Calculated properties

Formula  Symmetry  Theory  Shear modulus G [GPa]  Elastic modulus (E) [GPa]
Hf2ZrTaGaSi  #5  DFT (r2SCAN)  104  254
Li8AsCl5  #12  r2SCAN+rVV10  12  31
Cr2GaN  P63/mmc  DFT (r2SCAN)  111  268
MnTiN2  #13  DFT (r2SCAN)  98.6  253
MoRh8  #187  DFT (r2SCAN)  121  319
Sr3MgTcO6  #167  DFT (r2SCAN)  66  166
LaCuTc2O6  #137  r2SCAN+U  86  225
Sb2Si3S6  #217  r2SCAN+rVV10  21  52
Mg3Hf2Ta2O2N6H2  #166  DFT (PBEsol)  94.5  225
La2CuFeO5  #187  r2SCAN+U  28  78
CuRh(SO4)2  #12  DFT (r2SCAN)  26  69
LiAg4Fe3F14  R-3m  DFT (r2SCAN)  24  64